Computed values

amorphous In-Ga oxide (In:Ga = 2:1), O atom (bonded to 2 In and 1 Ga; 3.27 Å from the defect) at interstitial H (charge -1; as a hydroxyl; nearest metals In at 2.6 Å, In at 2.6 Å, In at 2.6 Å, Ga at 2.8 Å and In at 2.9 Å); LAK on r2SCAN geometries (remark: such values missed their lab check; a learned potential made the glass; it may ionize in a larger cell; metals trap two of the electrons, and in HSE06 such forms are almost never as stable as charge +1); NQCC C_Q for ¹⁷O 5.10 MHz
a-InZnO (In:Zn = 1:2), O atom (bonded to 4 Zn at 1.92 to 1.98 Å), defect-free, quenched sample 3; r2SCAN with semicore states (remark: such values missed their lab check; a learned potential made the glass); NQCC C_Q for ¹⁷O -3.35 MHz
a-GaZnO (Ga:Zn = 1:2), O atom (neighbours Ga at 1.82 Å (which has 4 O), Zn at 1.93 Å (4 O), Zn at 1.95 Å (4 O); 3.23 Å from the defect) at an O vacancy holding one H (charge -1; as H on metal; the missing O was bonded to 1 Ga and 2 Zn; nearest metals Zn at 1.4 Å, Ga at 1.6 Å, Zn at 2.3 Å, Zn at 3.2 Å and Zn at 3.3 Å); HSE06 on r2SCAN geometries (remark: such values missed their lab check; a learned potential made the glass; metals trap two of the electrons, and in HSE06 such forms are almost never as stable as charge +1); NQCC C_Q for ¹⁷O 5.84 MHz; EFG asymmetry parameter η 0.81
amorphous 1:3:2 indium-gallium-zinc oxide, O atom (bonded to 2 Ga and 1 Zn; 3.65 Å from the defect) at an O vacancy (charge +2; the missing O was bonded to 2 In and 1 Ga; nearest metals In at 2.2 Å, Ga at 2.8 Å, In at 3.0 Å, Zn at 3.2 Å and Ga at 3.3 Å); HSE06 on r2SCAN geometries (remark: such values missed their lab check; a learned potential made the glass); NQCC C_Q for ¹⁷O 5.64 MHz
melt-quenched amorphous InGaZnO₄ (quench rate 270 K/ps), O atom (bonded to 3 Ga; 3.14 Å from the defect) at interstitial H (charge +1; as a hydroxyl; nearest metals Zn at 2.3 Å, Zn at 2.5 Å, Ga at 2.7 Å, Ga at 3.0 Å and In at 3.0 Å); r²SCAN (remark: such values missed their lab check; a learned potential made the glass); NQCC C_Q for ¹⁷O 5.92 MHz; EFG asymmetry parameter η 0.35
a-GaZnO (Ga:Zn = 2:1), O atom (bonded to 2 Ga and 1 Zn; 3.21 Å from the defect) at an O vacancy holding two H (charge 0; as two H on metals; the missing O was bonded to 2 Ga and 2 Zn; nearest metals Ga at 2.2 Å, Ga at 2.4 Å, Zn at 2.5 Å, Zn at 2.6 Å and Ga at 3.6 Å); LAK on r2SCAN geometries (remark: such values missed their lab check; a learned potential made the glass); NQCC C_Q for ¹⁷O 4.90 MHz
a-GaZnO (Ga:Zn = 5:1), O atom (bonded to 2 Ga and 1 Zn at 1.81 to 2.07 Å), defect-free, quenched sample 7; r2SCAN with semicore states (remark: such values missed their lab check; a learned potential made the glass; the sign means little, as η is near 1); NQCC C_Q for ¹⁷O -5.30 MHz
amorphous In-Ga-Zn oxide (In:Ga:Zn = 1:2:1), O atom (bonded to 3 Ga and 1 Zn; 3.58 Å from the defect) at interstitial H (charge +1; as a hydroxyl; nearest metals Ga at 2.3 Å, In at 2.6 Å, Ga at 2.8 Å, Ga at 2.8 Å and Ga at 2.9 Å); r²SCAN (remark: such values missed their lab check; a learned potential made the glass); NQCC C_Q for ¹⁷O 3.11 MHz; EFG asymmetry parameter η 0.74